DFT results

AlU3O6(OH)6 [R-3] by r2SCAN+U → bulk elastic modulus 54 GPa
ZnWMoO7 [P21] by r2SCAN → bulk elastic modulus 93 GPa
HfCuSn [P6_3mc] by r2SCAN → bulk elastic modulus 115 GPa
KFeS2 [C2/c] by r2SCAN → bulk elastic modulus 21 GPa